With EAM (force field), we obtain for intermetallic MgAgCu2 (I4/mmm, #139) a lowest zone-center optical phonon frequency (negative if imaginary) of 122.2 cm⁻¹.